DFT results

monoclinic HfIn4O8 (C2/m, monoclinic)
functional: r2SCAN meta-GGA
electron band mass: 0.29 m_e

RbKNa2Se2 (P4mm)
functional: r2SCAN meta-GGA
lattice parameter along the a axis: 4.810 Å
cell parameter along the c axis: 7.786 Å
volumetric mass density: 3.028 g/cm³
mean nearest-neighbor separation: 3.080 Å
mean Se–neighbor distance (4 nearest neighbors): 2.923 Å